Calculated properties

r²SCAN+rVV10 run on amorphous SiO2 with 4.1 OH/nm², reaction O-H* + Ru(EtCp)2 → O-Ru(EtCp)* + EtCpH (Ru(EtCp)2 = bis(ethylcyclopentadienyl)ruthenium) at a full inhibitor layer of (dimethylamino)trimethylsilane (bound by SiMe3(NMe2) + H* → SiC3H9* + C2H7N; 2.8 per nm²), less one molecule per cell,, supercell area of 1.45 nm² (remark: not checked against measurements; one patch of a glass that a learned potential made; the slab has a lower form) finished: transition-state energy (relative to the separated reactants) = 1.69 eV, activation barrier (from the adsorbed state) = 2.45 eV, reaction energy (from the separated reactants to the adsorbed products) = 0.62 eV, reaction energy (from the separated reactants to the separated products) = 2.05 eV
ωB97M-V//r²SCAN+rVV10 run on amorphous Si3N4 with 4.3 NH2 and 4.3 NH per nm², reaction [C4H11O3Si]* + Mo(CO)6 → [C4H11O3Si]Mo(CO)5* + CO at a full inhibitor layer of butyltrihydroxysilane (bound by Si(nBu)(OH)3 + NH2* → SiC4H11O3* + NH3; 3.4 per nm²), less one molecule per cell,, 1.16 nm² cell (remark: not checked against measurements; an unconfirmed saddle; its edge-sharing tetrahedra may be unusually reactive; one patch of a glass that a learned potential made; the reference layer relaxed to a lower form; the slab has a lower form) finished: transition-state energy (relative to the separated reactants) = 0.52 eV, activation barrier (from the adsorbed state) = 1.41 eV
RPBE//r²SCAN+rVV10 run on α-Al2O3(0001) with no adsorbates, reaction MoF6 → MoF5* + F* (dissociative adsorption), surface supercell of 1.37 nm² (remark: r2SCAN+rVV10 missed its lab check on barriers; a barrierless path may exist; a lower path may exist; the path was followed in a higher electronic state; the saddle covers only part of the step; the saddle may be that of another motion) finished: transition-state energy (relative to the separated reactants) = 0.24 eV
ωB97M-V//r²SCAN+rVV10 run on amorphous HfO2 with 6.7 OH/nm², reaction O-H* + Hf(NMe2)4 → O-Hf(NMe2)3* + HNMe2 (Hf(NMe2)4 = tetrakis(dimethylamido)hafnium) at a full inhibitor layer of ethanethiol (bound by EtSH + OH* → C2H5S* + H2O; 3.3 per nm²), supercell area of 1.19 nm² (remark: not checked against measurements; from a constrained structure, not a true saddle; one patch of a glass that a learned potential made) finished: transition-state energy (relative to the separated reactants) = 0.08 eV, activation barrier (from the adsorbed state) = 1.08 eV, shift of the transition-state energy by the inhibitor (inhibited less uninhibited surface, each at its best site) = 2.21 eV
optB88-vdW//r²SCAN+rVV10 run on clean Cu(111) surface, reaction Hf(NMe2)4 → Hf(NMe2)3* + NMe2* (Hf(NMe2)4 = tetrakis(dimethylamido)hafnium) at a full inhibitor layer of methanethiol (bound by MeSH → CH3S* + ½ H2; 6.1 per nm²), supercell area of 1.48 nm² (remark: not checked against measurements; a surface atom is drawn up, over an unknown barrier; an unconfirmed saddle) finished: transition-state energy (relative to the separated reactants) = 1.13 eV, activation barrier (from the adsorbed state) = 2.01 eV
optB88-vdW//r²SCAN+rVV10 run on clean W(110) surface, reaction MoF6 → MoF5* + F* at a full inhibitor layer of aniline (bound by aniline → C6H6N* + ½ H2; 2.0 per nm²), supercell area of 1.48 nm² (remark: not checked against measurements; an unconfirmed saddle) finished: transition-state energy (relative to the separated reactants) = -3.54 eV, activation barrier (from the adsorbed state) = 0.31 eV, shift of the transition-state energy by the inhibitor (inhibited less uninhibited surface, each at its best site) = -0.83 eV
optB88-vdW//r²SCAN+rVV10 run on bare TiN(100) surface, reaction Ru(tmm)(CO)3 → Ru(tmm)(CO)2* + CO* (Ru(tmm)(CO)3 = tricarbonyl(trimethylenemethane)ruthenium) at a full inhibitor layer of CF3COOH (bound by CF3COOH → C2O2F3* + ½ H2; 5.6 per nm²), less one molecule per cell,, supercell area of 1.78 nm² (remark: not checked against measurements; from a constrained structure, not a true saddle) finished: transition-state energy (relative to the separated reactants) = 0.35 eV, shift of the transition-state energy by the inhibitor (inhibited less uninhibited surface, each at its best site) = 0.92 eV
optB88-vdW//r²SCAN+rVV10 run on clean Ru(0001) surface, reaction Hf(NEtMe)4 → C12H31HfN4* + H* (by C-H scission; Hf(NEtMe)4 = tetrakis(ethylmethylamido)hafnium) at a full inhibitor layer of butanethiol (bound by BuSH → C4H9S* + ½ H2; 5.7 per nm²), less one molecule per cell,, supercell area of 1.57 nm² (remark: not checked against measurements) finished: transition-state energy (relative to the separated reactants) = 1.11 eV, activation barrier (from the adsorbed state) = 2.12 eV, shift of the transition-state energy by the inhibitor (inhibited less uninhibited surface, each at its best site) = 3.73 eV, reaction energy (from the separated reactants to the adsorbed products) = 0.63 eV